First-principles data

r2SCAN+rVV10 gives a rearranged form of bare β-Si3N4(0001), after adsorbing 5.3 Cl per nm² (1.50 nm² cell) (remark: a rebuilt layer, which a real surface needn't reach) a q_Si from Bader analysis before modification, averaged over surface Si that will bond to 1 added Cl of 3.10 e, an average Bader charge on surface Si atoms with 1 added Cl, after surface modification of 3.16 e, an average backbond length to N before the modification for surface Si bound to 1 of the added Cl (intact backbonds only) of 1.724 Å and a final mean length of surviving Si–N back bonds at surface Si coordinated by 1 added Cl of 1.733 Å.
r2SCAN+rVV10 gives initially bare GaAs(110), after adsorbing 13.3 H per nm² (1.35 nm² cell) (remark: a rebuilt layer, which a real surface needn't reach) a q_Ga from Bader analysis before modification, averaged over surface Ga that will bond to 1 added H of 0.69 e, an average Bader charge on surface Ga atoms with 1 added H, after surface modification of 0.88 e, an average backbond length to As before the modification for surface Ga bound to 1 of the added H (intact backbonds only) of 2.425 Å and a final mean length of surviving Ga–As back bonds at surface Ga coordinated by 1 added H of 2.450 Å.
r2SCAN+rVV10 predicts that Rh(111) + 12.1 S/nm² (adsorbed on the bare surface) (0.75 nm² slab cell) (remark: a rebuilt layer, which a real surface needn't reach; r2SCAN+rVV10's magnetism here may be an artefact) has a pre-modification mean Bader charge, lifted surface Rh bonded to 4 added S of -0.05 e, a ⟨q_Bader⟩ after modification, lifted surface Rh bonded to 4 added S of 0.36 e, a mean interatomic distance r(Rh–Rh) in the intact back bonds before the surface is modified, for a lifted surface Rh that goes on to bind 4 added S of 2.679 Å and an average length of the intact Rh–Rh back bonds after surface modification, for a lifted surface Rh bonded to 4 added S of 2.967 Å.
r2SCAN+rVV10 gives a slab of GaN(0001) passivated with NH₂ on ¾ of its uppermost Ga atoms and NH₃ on the remaining ¼, at an added HCl coverage of 1.9 per nm² (1.05 nm² slab cell) (remark: a rebuilt layer, which a real surface needn't reach; the polar slab has an unscreened field) a pre-modification mean Bader charge, lifted surface Ga bonded to 1 added Cl of 1.68 e and a ⟨q_Bader⟩ after modification, lifted surface Ga bonded to 1 added Cl of 1.70 e.